Crystal  Case  Method  Remark  Result
decomposition of chemisorbed or physisorbed CH3Cl to surface-bound CH3 and Cl on Ni/Si-terminated NiSi(111)  -  optB88-vdW//rev-vdW-DF2  the same calculation in rev-vdW-DF2 missed its lab check  activation barrier relative to the adsorbed reactant 0.43 eV; transition-state level on the energy profile, with the gas-phase reactant as zero 0.01 eV
Si(100)-(2×1), with one H on each dimer atom, carrying the product of Si-H* + RuCpEt(CO)2 → Si-RuEt(CO)2* + CpH  reaction RuEt(CO)2* + H2 → RuH(CO)2* + C2H6 (with further changes of bonds), 1.18 nm² cell, gas at 10 Pa  transition-state theory on HSE06-D3(BJ)//r2SCAN+rVV10  not checked against measurements; a lower path may exist; includes a rearrangement of the surface  kB T² d ln k/dT for the reaction from the adsorbed state at 250 °C 0.70 eV; log10 of the surface reaction rate constant relative to the adsorbed state, k in s⁻¹, T = 250 °C 6.2
single zinc solute atom on a substitutional site 3.7 Å below the (110) surface of copper  -  BEEF-vdW on rescaled rev-vdW-DF2 geometries  the same calculation in rev-vdW-DF2 missed its lab check on pure metals  E_f(Zn_Cu) with respect to solid Zn and Cu -0.20 eV
an isolated pair of neutral Cl and Os atoms  lowest electronic state found, spin-unrestricted  scalar-relativistic r2SCAN  -  N↑ − N↓ at 0.7 Å separation 1; N↑ − N↓ at 0.8 Å separation 1; N↑ − N↓ at 0.9 Å separation 3; N↑ − N↓ at 1 Å separation 3; N↑ − N↓ at 1.1 Å separation 1; N↑ − N↓ at 1.2 Å separation 1